formula; case; functional; remark; result
clean (0001) surface of ruthenium; "surface Ru atom (bonded to 9 Ru, and to F of the adsorbate; level with the adsorbate-free surface's top heavy atom; one of 8 alike) beside reacted NF3 (split into N (on Ru) and 3 × F (on Ru)), coverage 0.99 per nm²"; RPBE ΔSCF on r2SCAN+rVV10 geometries; "its lab check passed, but had no case like this; other products may be lower"; "Ru 3d5/2 binding energy (referenced to the Fermi level, calibrated to one measured line) 279.76 eV; ΔBE(Ru 3d5/2) vs. the substrate peak -0.24 eV"
bare RuAl(110); "surface Ru atom (bonded to 6 Al and 4 Ru, and to Ga of the adsorbate; level with the adsorbate-free surface's top heavy atom) beside reacted GaCl3 (split into ClGa (on Ru) and 2 × Cl (on Al and Ru)), coverage 1.00 per nm²"; RPBE ΔSCF on r2SCAN+rVV10 geometries; "its lab check passed, but had no case like this; its calibration, in a metal, may not carry over; other products may be lower"; Ru 3d5/2 binding energy (referenced to the Fermi level, calibrated to one measured line) 278.70 eV